A neutral native Hf interstitial in PtHf3Se8 (space group P-3m1, no. 164) (36-atom cell, μi = μi(pure element)) was studied in DFT (r2SCAN) (remark: doubtful: it includes the strain energy of another functional's geometry), where its ΔEf equals -0.4 eV.
A neutral Al-site vacancy in AlNiFeTi (space group F-43m, no. 216) (32-atom cell, μi = μi(pure element)) was studied in MS-PBEl (remark: doubtful: it includes the strain energy of another functional's geometry), where its ΔEf equals 4.2 eV.
A neutral Zr-site vacancy (site 1 of 4) in Zr7C3N4 (space group C2/m, no. 12) (42-atom cell, μi = μi(pure element)) was studied in DFT (PBEsol), where its ΔEf equals 6.5 eV.
A neutral Mg-site vacancy (site 5 of 5) in MnMg15 (space group P-6m2, no. 187) (48-atom host supercell, Mg-rich regime) was studied in DFT (r2SCAN) (remark: doubtful: it includes the strain energy of another functional's geometry), where its ΔEf equals 1.0 eV.
Within hybrid DFT (HSE06), a neutral Al antisite on the As site (site 1 of 3) in Al6GaP4As3 (space group R3m, no. 160) (42-atom cell, μi = μi(pure element)) (remark: doubtful: it includes the strain energy of another functional's geometry) is found to have a ΔEf of 4.3 eV.
Neutral F at an interstitial site in RaB2PbO6 (space group R-3, no. 148) (30-atom cell, μi = μi(pure element)) was studied in DFT (r2SCAN), where its ΔEf equals -0.6 eV.
A neutral N interstitial in Hf3Zr3Ti2N8 (space group Cm) (48-atom cell, from the pure elements) was studied in hybrid DFT (HSE06) (remark: doubtful: it includes the strain energy of another functional's geometry), where its ΔEf equals 2.8 eV.
A neutral Zr vacancy in ZrTa2AlC2 (space group P63/mmc) (48-atom cell, from the pure elements) was studied in DFT (r2SCAN), where its ΔEf equals 5.7 eV.
Within DFT-LDA, a neutral La-site vacancy (site 1 of 2) in La6NSe3S2 (space group C2/m, no. 12) (36-atom cell, μi = μi(pure element)) (remark: doubtful: it includes the strain energy of another functional's geometry) is found to have a ΔEf of 3.0 eV.
Within DFT (PBEsol), a neutral C vacancy in Ge8SiC (space group Imm2) (50-atom cell, from the pure elements) is found to have a ΔEf of -1.6 eV.
Within MACE-MPA-0 (machine-learned potential), a neutral O-site vacancy (next to 1 Si) in Cd4GeSiO8 (space group P2/m, no. 10) (28-atom cell, μi = μi(pure element)) is found to have a ΔEf of 3.5 eV.
A neutral Se-on-Si antisite in ThSiSe (space group I4/mmm) (30-atom cell, from the pure elements) was studied in hybrid DFT (HSE06) (remark: doubtful: it includes the strain energy of another functional's geometry), where its ΔEf equals -1.6 eV.
A neutral Ni-site vacancy in Al2Cu2NiRhHf2 (space group P-4m2, no. 115) (32-atom cell, μi = μi(pure element)) was studied in hybrid DFT (HSE06) (remark: doubtful: it includes the strain energy of another functional's geometry), where its ΔEf equals 1.8 eV.
Within DFT-LDA, neutral O at an interstitial site in InZn2Ca2 (space group P4/mbm, no. 127) (30-atom cell, μi = μi(pure element)) (remark: doubtful: it includes the strain energy of another functional's geometry) is found to have a ΔEf of -3.9 eV.
A neutral native Mg interstitial in AlCuPdY3Mg3 (space group P3, no. 143) (27-atom cell, μi = μi(pure element)) was studied in hybrid DFT (HSE06) (remark: doubtful: it includes the strain energy of another functional's geometry), where its ΔEf equals 1.5 eV.
A neutral Y-site vacancy (6-fold site) in Al2Y3 (space group P4/mbm, no. 127) (30-atom host supercell, Y-rich regime) was studied in BEEF-vdW (remark: doubtful: it includes the strain energy of another functional's geometry), where its ΔEf equals 3.2 eV.
Within SevenNet-0 (machine-learned potential), a neutral Ga antisite on the Cu site in Ga3CuPd4Y2 (space group P-4m2, no. 115) (40-atom cell, μi = μi(pure element)) is found to have a ΔEf of -0.7 eV.
A neutral Rh-site vacancy in RhIr (space group R-3m, no. 166) (32-atom host supercell, Rh-rich regime) was studied in r²SCAN+D3(BJ)-ATM (remark: doubtful), where its ΔEf equals 1.8 eV.
Within DFT (PBEsol), a neutral O-site vacancy (2-fold site) in MnBa3Ge2O8 (space group P-3m1, no. 164) (28-atom cell, μi = μi(pure element)) is found to have a ΔEf of 3.4 eV.
A neutral Mg vacancy in CsMg2Zn2As3 (space group Pmmm) (32-atom cell, from the pure elements) was studied in SevenNet-l3i5 (machine-learned potential), where its ΔEf equals 1.8 eV.
Within DFT-LDA, a neutral O-site vacancy (2-fold site) in Al2O3 (aluminum oxide) (space group Cm, no. 8) (30-atom host supercell, O-rich regime) (remark: doubtful: it includes the strain energy of another functional's geometry) is found to have a ΔEf of 6.0 eV.
A neutral C-on-Si antisite (site 2 of 2) in TiMoSi2C4 (space group P3m1) (32-atom cell, from the pure elements) was studied in hybrid DFT (HSE06) (remark: doubtful: it includes the strain energy of another functional's geometry), where its ΔEf equals 4.7 eV.
Within DFT-LDA, a neutral Ir-on-W antisite in WIr3 (space group Pm-3m) (32-atom cell, W-rich) (remark: doubtful: it includes the strain energy of another functional's geometry) is found to have a ΔEf of 1.5 eV.
Within DFT (PBEsol), a neutral Sc-on-Pd antisite (10-fold site) in ScPdSn (space group P-62c) (36-atom cell, from the pure elements) (remark: doubtful) is found to have a ΔEf of 2.7 eV.
Within PET-OMat-S+D3(BJ) (machine-learned potential), a neutral Te-site vacancy (site 5 of 6) in Zn7SeTe6 (space group R3m, no. 160) (42-atom cell, μi = μi(pure element)) is found to have a ΔEf of 3.1 eV.
A neutral Ti antisite on the Hf site (next to 3 S and 3 Se) in Ti2Hf2SSe7 (space group P3m1, no. 156) (36-atom cell, μi = μi(pure element)) was studied in PET-OMAD-S (machine-learned potential) (remark: doubtful: it includes the strain energy of another functional's geometry), where its ΔEf equals 0.8 eV.
Within DFT (PBEsol), a neutral Ni vacancy in Nb6NiCu (space group I4/mmm) (32-atom cell, from the pure elements) is found to have a ΔEf of 2.2 eV.
A neutral Sb vacancy in In3AlAs3Sb (space group Pmm2) (32-atom cell, from the pure elements) was studied in DFT (r2SCAN), where its ΔEf equals 3.2 eV.
Within hybrid DFT (HSE06), a neutral Mg-site vacancy in Rh4Zr3Mg (space group R-3m, no. 166) (32-atom cell, μi = μi(pure element)) (remark: doubtful: it includes the strain energy of another functional's geometry) is found to have a ΔEf of 2.0 eV.
A neutral P antisite on the As site (site 2 of 4) in Ga6PAs4Sb (space group Cm, no. 8) (36-atom cell, μi = μi(pure element)) was studied in DFT (r2SCAN), where its ΔEf equals -0.1 eV.
A neutral Ba vacancy in Ba2Pt6SnGe (space group C2/m) (30-atom cell, from the pure elements) was studied in DFT (r2SCAN), where its ΔEf equals 4.6 eV.
Within PET-OMat-S (machine-learned potential), a neutral Si vacancy in MnAlSi (space group Pnma) (24-atom cell, from the pure elements) is found to have a ΔEf of 2.7 eV.